Q: What does PBEsol give for the (010) facet of orthorhombic TiPdSi2 [No. 26] (t_film = 9.5 Å)?
A: The surface energy is 1.6 J/m2.

Q: What does MACE-MPA-0 (machine-learned potential) give for the (001) facet of orthorhombic TaNiB2 [No. 62] (t_film = 12.2 Å)?
A: The surface energy is 2.9 J/m2.

Task: estimate the PBE+D3 result for the (10-10) facet of hexagonal SiC [No. 194] (t_film = 9.9 Å) (remark: doubtful: it includes the strain energy of another functional's geometry).
Answer: surface energy 3.5 J/m2
Experimentally, SiC (hexagonal, P63mc) has a mean surface energy of 3 J/m².

Q: What does PET-OMAD-S (machine-learned potential) give for the (10-10) facet of trigonal Al2InGaO6 [No. 164] (t_film = 10.9 Å)?
A: The surface energy is 1.2 J/m2.

Task: estimate the PBE result for the (100) facet of ferroelectric orthorhombic ZrO2 (t_film = 7.9 Å) (remark: doubtful: it includes the strain energy of another functional's geometry).
Answer: surface energy 1.2 J/m2
In the lab, ZrO2 (monoclinic, P21/c) shows a mean surface energy of 1.9 J/m² (surface enthalpy, derived from calorimetric data).

Q: What does r²SCAN give for the (110) facet of rutile (TiO2) (t_film = 9.7 Å)?
A: The surface energy is 1.0 J/m2.
As measured, TiO2 (rutile, P42/mnm) has a mean surface energy of 2.2 J/m² (calorimetry).

Task: estimate the PET-OMat-S (machine-learned potential) result for the (11-20) facet of rhombohedral TiWCP [No. 160] (t_film = 6.3 Å).
Answer: surface energy 1.9 J/m2

Q: What does PBE give for the (11-20) surface of NbCu [P63/mmc] (6.0 Å film) (remark: doubtful: it includes the strain energy of another functional's geometry)?
A: The surface energy is 1.9 J/m2.

Q: What does LDA give for the (010) facet of orthorhombic ScCoSi [No. 62] (t_film = 3.9 Å)?
A: The surface energy is 2.2 J/m2.

Task: estimate the SevenNet-0 (machine-learned potential) result for the (010) facet of monoclinic HfZrO4 [No. 7] (t_film = 5.0 Å).
Answer: surface energy 1.3 J/m2

Q: What does MACE-MPA-0 (machine-learned potential) give for the (010) facet of orthorhombic FeNiB2 [No. 38] (t_film = 8.8 Å)?
A: The surface energy is 2.6 J/m2.

Task: estimate the PBE result for the (100) facet of tetragonal TiNiAl2 [No. 139] (t_film = 6.5 Å).
Answer: surface energy 1.3 J/m2

Q: What does PBE give for the (001) facet of orthorhombic Ca2Sn (t_film = 9.6 Å)?
A: The surface energy is 0.9 J/m2.

Task: estimate the r²SCAN result for the (101) surface of KNi2Se2 [I4/mmm] (3.7 Å film).
Answer: surface energy 0.3 J/m2

Task: estimate the PBE result for the (001) facet of wolframite-type ScTaO4 [No. 13] (t_film = 5.1 Å).
Answer: surface energy 1.1 J/m2

Q: What does PBE give for the (100) surface of Bi2Pd [I4/mmm] (6.7 Å film)?
A: The surface energy is 0.5 J/m2.

Task: estimate the SevenNet-0 (machine-learned potential) result for the (11-20) facet of δ-WN (t_film = 10.0 Å).
Answer: surface energy 1.0 J/m2

Q: What does PBE give for the (110) facet of tetragonal SnGeO4 [No. 109] (t_film = 7.0 Å)?
A: The surface energy is 0.8 J/m2.

Q: What does PBE give for the (010) facet of orthorhombic PtCuSn2 [No. 58] (t_film = 7.1 Å)?
A: The surface energy is 0.8 J/m2.

Task: estimate the PBEsol result for the (100) facet of C54 TiSi2 (t_film = 4.8 Å).
Answer: surface energy 2.2 J/m2

Q: What does PBE+D3(BJ) give for the (100) facet of tetragonal In2GaAs3 [No. 119] (t_film = 6.3 Å) (remark: doubtful: it includes the strain energy of another functional's geometry)?
A: The surface energy is 0.7 J/m2.

Task: estimate the PET-OMat-S (machine-learned potential) result for the (010) facet of orthorhombic NiAuSn8 [No. 21] (t_film = 22.8 Å).
Answer: surface energy 0.3 J/m2

Q: What does PBE give for the (001) surface of IrO2 [Pa-3] (7.3 Å film) (remark: doubtful: it includes the strain energy of another functional's geometry)?
A: The surface energy is 1.9 J/m2.

Q: What does PET-OMat-S (machine-learned potential) give for the (101) facet of tetragonal BaMn2P2 [No. 139] (t_film = 7.3 Å)?
A: The surface energy is 1.1 J/m2.

Task: estimate the PET-OMat-S (machine-learned potential) result for the (110) facet of tetragonal ZrCrRu2 [No. 123] (t_film = 8.9 Å).
Answer: surface energy 1.8 J/m2

Q: What does PBE give for the (111) surface of L12 AuCu3 [Pm-3m] (6.4 Å film) (remark: doubtful: it includes the strain energy of another functional's geometry)?
A: The surface energy is 1.1 J/m2.

Task: estimate the PBE result for the (001) facet of monoclinic Co3Cu2 [No. 12] (t_film = 7.9 Å) (remark: doubtful: it includes the strain energy of another functional's geometry).
Answer: surface energy 2.4 J/m2

Q: What does MACE-MPA-0 (machine-learned potential) give for the (001) facet of FeB-type MnB [No. 62] (t_film = 8.1 Å)?
A: The surface energy is 3.0 J/m2.

Task: estimate the PET-OMAD-S (machine-learned potential) result for the (11-20) facet of hexagonal SrCuSb [No. 194] (t_film = 6.7 Å).
Answer: surface energy 0.9 J/m2

Q: What does LDA give for the (100) facet of orthorhombic HfO2 [No. 29] (t_film = 5.3 Å) (remark: doubtful: it includes the strain energy of another functional's geometry)?
A: The surface energy is 1.7 J/m2.

Task: estimate the PBE result for the (001) facet of MnP-type PtGe (t_film = 12.2 Å) (remark: doubtful: it includes the strain energy of another functional's geometry).
Answer: surface energy 1.1 J/m2

Task: estimate the PBEsol result for the (110) facet of orthorhombic PtAgCu2 [No. 25] (t_film = 8.8 Å).
Answer: surface energy 1.4 J/m2